Calculated properties

zirconium silicate (ZrSiO4) (Cmmm, no. 65) by DFT-PBEsol -> static permittivity 27.9 [observed: ZrSiO4 (tetragonal, I41/amd): static permittivity = 12]
DyZrFeSn4 (Cmcm, no. 63) by DFT-PBE -> energy of formation -0.35 eV per atom
Ba3ZrTi2O9 (P4/mmm, no. 123), -1.5% biaxial strain in the (100) plane by rigid-ion Morse (force field) -> volume 13.3 Å³ per atom
Co3Pd (Imm2, no. 44) by SevenNet-0 (machine-learned potential) (remark: without LO-TO splitting) -> top optical phonon 257 cm⁻¹
In3ScO6 (R-3, no. 148), R-3 order with 50% unlike pairs by MACE-MPA-0 (machine-learned potential) -> volume 12.9 Å³ per atom
Sr2ZrSnO6 (I4/m), +1.5% biaxial strain in the (001) plane, other dimensions held by HSE06@PBE -> calculated band gap 5.75 eV
zinc-blende aluminum phosphide (F-43m, no. 216) by DFT-PBE -> energy of formation -0.64 eV per atom [observed: formation enthalpy = -166.6 kJ/mol (sphalerite)]
Sr2HfTiO6 (Amm2), +1.5% biaxial strain in the (001) plane by DFT-r2SCAN -> longest distance from O to its first shell of neighbours 2.098 Å, strain normal to the (001) plane -1.040 %
VZrN2Cl (F222, no. 22) by PBEsol+U -> net moment 0.00 μB per atom
BiSb5Te9, ultrathin sheet, -2% uniaxial strain in its plane, at right angles to a shortest lattice vector by HSE06@PBE -> ionization potential 5.21 eV
ScGaAl2N4 (Pm, no. 6), -0.8% biaxial strain in the (001) plane by DFT (LDA) -> mean electron mass 0.32 electron masses
CuPt-ordered InGaP2 (R3m, no. 160), +1.5% biaxial strain in the (0001) plane by DFT-PBEsol -> volume 23.2 Å³ per atom